First-principles data

Within optB88-vdW, hexagonal WS$_3$ (space group #191) is found to have a density of states within about 0.4 eV of the Fermi level of 0.567 states/eV per atom.
hexagonal ZnW$_6$SiSe$_6$ (space group #174) (+2.25% uniaxial strain along [0001]) was studied in PBE, where its density of states within about 0.4 eV of the Fermi level equals 0.317 states/eV per atom, its energy relative to the unstrained cell equals 7.517 meV/atom and its uniaxial stress, positive in tension equals 5.644 GPa.
Within LDA (VWN), hexagonal ZrHf$_5$N$_6$ (space group #187) (-3% biaxial strain in the (0001) plane) is found to have a density of states within about 0.4 eV of the Fermi level of 0.284 states/eV per atom.
orthorhombic PdCo$_3$B$_2$ (space group #42) (spins ferromagnetic) was studied in r2SCAN, where its density of states within about 0.4 eV of the Fermi level equals 0.653 states/eV per atom, its spin polarisation near the Fermi level equals -61.87 % and its largest spin moment on one atom equals 1.493 μB.
trigonal Al$_2$TaTi$_5$C$_4$ (space group #156) (+2.4% biaxial strain in the (0001) plane) was studied in revTPSS, where its density of states within about 0.4 eV of the Fermi level equals 0.316 states/eV per atom.
orthorhombic AgVLu (space group #42) (on the lattice of LuVCd) was studied in PBEsol, where its density of states within about 0.4 eV of the Fermi level equals 0.982 states/eV per atom and its largest spin moment on one atom equals 2.459 μB.
monoclinic Pt$_6$Ta$_5$Ti (space group #10) (at 12 GPa) was studied in r²SCAN+rVV10, where its density of states within about 0.4 eV of the Fermi level equals 0.548 states/eV per atom.
MgCuO2 (space group Amm2, orthorhombic) was studied in PBE, where its density of states within about 0.4 eV of the Fermi level equals 0.420 states/eV per atom, its spin polarisation near the Fermi level equals -10.74 % and its largest spin moment on one atom equals 0.409 μB.
Within LDA (VWN), tetragonal Ni$_9$Pt$_2$Fe (space group #123) is found to have a density of states within about 0.4 eV of the Fermi level of 1.308 states/eV per atom, a spin polarisation near the Fermi level of -46.66 % and a largest spin moment on one atom of 2.774 μB.
hexagonal Mn$_3$W$_2$Si (space group #194) (-1.2% uniaxial strain along [0001]) was studied in PBEsol, where its density of states within about 0.4 eV of the Fermi level equals 1.075 states/eV per atom, its spin polarisation near the Fermi level equals 28.54 %, its largest spin moment on one atom equals 1.202 μB, its energy relative to the unstrained cell equals 2.372 meV/atom and its uniaxial stress, positive in tension equals -5.281 GPa.
Within PBE, monoclinic Mo$_2$W$_2$Ge$_3$Si$_5$ (space group #6) is found to have a density of states within about 0.4 eV of the Fermi level of 0.160 states/eV per atom.
monoclinic FeLi$_2$O$_3$ (space group #12) (-1% biaxial strain in the (001) plane) was studied in vdW-DF, where its density of states within about 0.4 eV of the Fermi level equals 0.420 states/eV per atom and its largest spin moment on one atom equals 1.696 μB.
orthorhombic VWO$_4$ (space group #31) was studied in rSCAN, where its density of states within about 0.4 eV of the Fermi level equals 0.335 states/eV per atom, its spin polarisation near the Fermi level equals 46.52 % and its largest spin moment on one atom equals 1.649 μB.
orthorhombic Mo$_5$W$_3$N$_8$ (space group #25) (Pmm2 order with 31% unlike pairs) was studied in r2SCAN, where its density of states within about 0.4 eV of the Fermi level equals 0.348 states/eV per atom and its energy relative to the Pm order equals -48.70 meV/atom.
Within PBEsol, hexagonal Ga$_6$Ir$_6$Mg (space group #191) (at 8 GPa) is found to have a density of states within about 0.4 eV of the Fermi level of 0.603 states/eV per atom.
Within r2SCAN, tetragonal Al$_8$Mn$_4$Sc (space group #139) (+1.5% uniaxial strain along [100], other dimensions held) is found to have a density of states within about 0.4 eV of the Fermi level of 0.571 states/eV per atom.
Mo2CoNiSi8 (space group P2/m) (at 12 GPa) was studied in SCAN, where its density of states within about 0.4 eV of the Fermi level equals 0.264 states/eV per atom.
Within SCAN, monoclinic Ta$_2$ZrC$_3$ (space group #12) is found to have a density of states within about 0.4 eV of the Fermi level of 0.271 states/eV per atom.
Within r2SCAN, Ta2W3VC6 (space group Cm) is found to have a density of states within about 0.4 eV of the Fermi level of 0.496 states/eV per atom.
Within r2SCAN, rhombohedral PtCrK$_4$F$_{12}$ (space group #166) (+1.5% biaxial strain in the (0001) plane, other dimensions held) (remark: doubtful) is found to have a density of states within about 0.4 eV of the Fermi level of 0.210 states/eV per atom and a spin polarisation near the Fermi level of 89.02 %.
Within LDA, monoclinic Al$_8$Cu$_3$Rh (space group #5) (+1.2% biaxial strain in the (001) plane) is found to have a density of states within about 0.4 eV of the Fermi level of 0.364 states/eV per atom, an energy relative to the unstrained cell of 1.622 meV/atom and a mean in-plane stress, positive in tension of 1.407 GPa.
HfNbCo2Si2 (space group Pmc21) was studied in PBE, where its density of states within about 0.4 eV of the Fermi level equals 0.625 states/eV per atom.
trigonal Zn$_2$Cd$_3$SnO$_6$ (space group #156) was studied in PBEsol, where its density of states within about 0.4 eV of the Fermi level equals 0.069 states/eV per atom.
hexagonal LaC$_6$ (space group #194) (on the lattice of YbC6) was studied in PBEsol (remark: doubtful), where its density of states within about 0.4 eV of the Fermi level equals 0.191 states/eV per atom.
orthorhombic WNb$_3$O$_8$ (space group #65) was studied in AM05, where its density of states within about 0.4 eV of the Fermi level equals 0.464 states/eV per atom.
trigonal Sn$_3$Si$_3$C$_4$Ge$_2$ (space group #156) was studied in r²SCAN+rVV10 (remark: doubtful: the average over energy may be far from the value at the Fermi level itself, and can even change the other way), where its density of states within about 0.4 eV of the Fermi level equals 0.133 states/eV per atom.
Within PBEsol, CdMn2Te3 (space group P3m1) is found to have a density of states within about 0.4 eV of the Fermi level of 0.309 states/eV per atom and a largest spin moment on one atom of 4.164 μB.
rhombohedral As$_8$Te$_9$ (space group #166) was studied in PBE+D3(BJ), where its density of states within about 0.4 eV of the Fermi level equals 0.182 states/eV per atom.
Within PBEsol, trigonal In$_3$CuAg$_2$Au$_9$ (space group #156) is found to have a density of states within about 0.4 eV of the Fermi level of 0.330 states/eV per atom.
Within PBEsol, orthorhombic NiCoMn$_2$ (space group #47) (+2% biaxial strain in the (001) plane) is found to have a density of states within about 0.4 eV of the Fermi level of 1.300 states/eV per atom, a largest spin moment on one atom of 2.179 μB, an energy relative to the unstrained cell of 12.16 meV/atom and a mean in-plane stress, positive in tension of 8.934 GPa.
Within PBE+D3(BJ), hexagonal W$_3$NbS$_8$ (space group #187) (-1% biaxial strain in the (0001) plane) is found to have a density of states within about 0.4 eV of the Fermi level of 0.189 states/eV per atom, an energy relative to the unstrained cell of 3.378 meV/atom and a mean in-plane stress, positive in tension of -2.965 GPa.
trigonal NbTi$_5$N$_6$ (space group #164) (+1.5% uniaxial strain along [1-100]) was studied in r2SCAN, where its density of states within about 0.4 eV of the Fermi level equals 0.434 states/eV per atom, its energy relative to the unstrained cell equals 2.801 meV/atom and its uniaxial stress, positive in tension equals 6.200 GPa.